First-principles data

VNiSi (space group P4/nmm) by DFT (r2SCAN) => D_calc 6.17 g/cc, E_hull (compound itself excluded from the hull) 51 meV per atom, cohesive energy (E_coh) 5.22 eV/atom, density of states at the Fermi level 0.08 per eV per atom